Calculated properties

| Compound | Space group | Theory | Remark | Formation energy per atom [eV atom⁻¹] |
|---|---|---|---|---|
| Si4Ge3Sn | Cm | revTPSS | doubtful: it includes the strain energy of another functional's geometry | 0.1 |